Computed values

Formula	Space group	Method	Result
SnInO4	No. 119	MACE-MPA-0 (machine-learned potential)	formation energy per atom -1.36 eV atom⁻¹
TiHf5NiPt	No. 25	optB86b-vdW	calculated electronic band gap 0.00 eV
Co4Fe3Ni	P-4m2	r2SCAN	total magnetic moment per atom 2.03 Bohr magnetons per atom
Ti2Nb3Ru5	No. 123	vdW-DF3-opt1	N(E) within ~0.2 eV of EF 0.932 states/eV per atom